DFT results

crystal	symmetry	functional	single-crystal elastic constant C44 [GPa]	Poisson's ratio (Voigt–Reuss–Hill average)	longitudinal acoustic velocity (polycrystalline average) [km s⁻¹]	isotropic aggregate V$_{S}$ [km s⁻¹]	Debye temperature from elastic constants [K]
KAsSeTe	R3m	PET-MAD-S 1.6 (machine-learned potential)	18.85	0.286	3.585	1.962	211.1